According to r²SCAN+rVV10, F6 Hg1 Sn1 (R-3) has an energy of formation of -2.33 eV/atom.
At the r2SCAN level, Dy1 Pt3 Si2 (C2/m) shows an energy of formation of -1.12 eV/atom.
At the r2SCAN level, Co2 Mn1 Nb1 (Imm2) shows a net moment of 1.45 μB/atom.
At the the study of adsorption in HSE06+D4 (starting from r²SCAN's structures) level, the (10-110) surface plane of C1 N4 Ti5 (R-3m) shows an adsorption energy of H by HSE06+D4 of 0.09 eV.